La2Ag2SiSn in No. 156, (11-20) surface plane, 9.3 Å film
functional: WC
remark: doubtful: it includes the strain energy of another functional's geometry
surface energy: 1.13 J/m²

MgCd2Zn2Se5 in R3m
functional: DFT-PBEsol
heat of formation: -0.72 eV/atom

Hf4ZrS8Te2 in No. 12
functional: vdW-DF2
remark: doubtful: it includes the strain energy of another functional's geometry
heat of formation: -1.58 eV/atom

CsNa5Bi2 in No. 156
functional: DFT (r2SCAN)
heat of formation: -0.48 eV/atom